compound  space group  functional  remark  heat of formation [eV atom⁻¹]
C<sub>14</sub>H<sub>10</sub>P<sub>2</sub>  P2<sub>1</sub>/c  HSE06+D3(BJ)  doubtful: it includes the strain energy of another functional's geometry  0.07
TlIn4I5  R-3m  LAK  doubtful: it includes the strain energy of another functional's geometry  -0.84
Co3Pt2PdNi2  Pmmm  r2SCAN  doubtful: it includes the strain energy of another functional's geometry  -0.08
In<sub>4</sub>SnSb<sub>2</sub>Se  Ama2  PET-OMAD-S (machine-learned potential)  -  -0.11